First-principles data

bare Ir(111), W atom (bonded to 5 Cl, and to 3 Ir of the surface) of intact adsorbed WCl5, coverage 0.98 per nm² by RPBE ΔSCF on r2SCAN+rVV10 geometries (remark: its lab check passed, but had no case like this; its calibration, in a metal, may not carry over; about the mean of a spin-split line; less sure for a transition metal in a compound) → EB(W 4f7/2) (EF = 0, calibrated to one experimental line) 32.39 eV
C adatom with one dangling bond and three Si back-bonds, positioned over a second-layer C, near the 4H-SiC/SiO2 interface on the polar faces, 0.5 Å into the amorphous SiO2 from interface 1, the Si face, (0001), of 4H-SiC against SiO2, total charge 0, reaction: C• + HF → C-F + H by RPBE (remark: one path at one site in one model; the released atom ends up bonded, not free; an end point may not be fully relaxed; the path dips below its start; not checked against measurements) → reaction energy, ΔE -0.11 eV
Al0.75Sc0.25N in the zinc blende structure with compensating vacancy concentrations of 2.08% on the cation sublattice and 2.08% on the nitrogen sublattice, stress-free, one quasi-random Al35Sc12N47 cell by DFT-PBEsol → lattice parameter a 4.496 angstrom
hexagonal La2O3, complex formed by hafnium at the lanthanum position and a hydrogen interstitial defect, charge 0, at a 4-fold site of O, Cs symmetry by RPBE at r2SCAN's lattice → average distance between the defect H and its 2 neighbouring La atoms in a supercell of 70 lattice sites sampled at a single k-point 2.480 angstrom